Q: What does r²SCAN+rVV10 give for the ligand transfer F* + SiCl3(CH3) → Cl* + SiFCl2(CH3), which hands Cl to a top Al atom (originally bonded to 2 O and 2 F) on fluorinated alpha-Al₂O₃(0001), 10.2 F/nm² (1.37 nm^2 surface supercell) (remark: not checked against measurements; the starting site has a lower form)?
A: The ΔE_min of the bound states found relative to the separated reactants is -1.08 eV and the ΔEr from the lowest-energy bound state found to the separated products is 0.76 eV.

Task: estimate the HSE06-D3(BJ)//r²SCAN+rVV10 result for the ligand transfer F* + SiCl4 → Cl* + SiFCl3, which hands Cl to a top Sc atom (originally bonded to 5 F) on ScF3(100) at its fivefold site (1.62 nm² cell) (remark: not checked against measurements).
Answer: ΔE_min of the bound states found relative to the separated reactants -1.24 eV and ΔEr from the lowest-energy bound state found to the separated products 0.85 eV

Q: What does r²SCAN+rVV10 give for the ligand transfer F* + Zn(C2H5)2 → C2H5* + ZnF(C2H5), which hands C2H5 to a top Al atom (originally bonded to 4 F and 2 O) on amorphous-state AlOF (1.39 nm^2 surface supercell) (remark: not checked against measurements; one site of one small amorphous model; the starting site has a lower form)?
A: The ΔE_min of the bound states found relative to the separated reactants is -1.43 eV.

Task: estimate the r²SCAN+rVV10 result for the ligand transfer F* + HCl → Cl* + HF, which hands Cl to a top Ca atom (originally bonded to 7 F) on CaF₂ (111) surface (1.52 nm^2 surface supercell) (remark: not checked against measurements).
Answer: ΔE_min of the bound states found relative to the separated reactants -0.92 eV and ΔEr from the lowest-energy bound state found to the separated products 0.74 eV